Simulation summary

compound & space group & case & functional & remark & result \\
\hline
U2Rh2In & P4/mbm & - & HSE06 hybrid DFT & - & DOS near E$_{F}$ (about ±0.4 eV) 0.608 states/eV per atom; spin polarisation in the vicinity of the Fermi level 20.05 %; largest atomic spin magnetic moment 1.887 μB \\
In6GaPAs6 & Imm2 & neutral As vacancy (site 6 of 6), 28-atom cell, from the pure elements & r²SCAN+SOC & doubtful: it includes the strain energy of another functional's geometry & formation energy E$_{f}$ 2.5 eV \\
TaTiSb & I4/mmm, tetragonal & - & r2SCAN meta-GGA & - & theoretical VBM–CBM gap 0.0 eV \\
Mg$_{3}$N$_{2}$ & R$\bar{3}$c, rhombohedral & - & HSE06 hybrid DFT & - & cell volume per atom 12 Å^3/atom \\
Co$_{3}$Fe & I4/mmm, tetragonal & - & MEAM (force field) & - & Hill shear modulus 80.91 GPa; polycrystalline Young's modulus (Hill) 215.3 GPa; elastic modulus C$_{11}$ 275.7 GPa; elastic modulus C$_{12}$ 177.2 GPa; elastic modulus C$_{13}$ 183.7 GPa; elastic modulus C$_{33}$ 267.5 GPa \\
Sn$_{2}$Si$_{5}$ & C2/m, monoclinic & - & DFT-LDA & doubtful: it includes the strain energy of another functional's geometry & ΔH$_{f}$ 0.1 eV atom⁻¹ \\
MoNbN$_{2}$ & P$\bar{3}$1m, trigonal & - & DFT (PBEsol) & - & bulk elastic modulus 355 GPa \\
NiCo$_{17}$P$_{9}$ & Cm, monoclinic & - & r2SCAN meta-GGA & doubtful & DOS near E$_{F}$ (about ±0.4 eV) 0.562 states/eV per atom; spin polarisation in the vicinity of the Fermi level -49.03 %; largest atomic spin magnetic moment 1.342 μB \\
P-AlTi$_{3}$C & - & titanium-site zirconium, 1-in-24 replacement & r²SCAN+D3(BJ)-ATM+SOC & - & energy of substitution 0.4 eV \\
Ag$_{4}$TeO$_{5}$ & I4/m, tetragonal & (001) surface plane, 7.8 Å thick film & HSE06 hybrid DFT & - & theoretical VBM–CBM gap 1.4 eV \\
Ir$_{5}$Sc$_{6}$Mg & C2/m, monoclinic & - & DFT (PBEsol) & - & DOS near E$_{F}$ (about ±0.4 eV) 0.367 states/eV per atom \\
Zr2Zn3 & P4/mbm & - & r²SCAN+D3(BJ)-ATM & - & cell volume per atom 18 Å^3/atom \\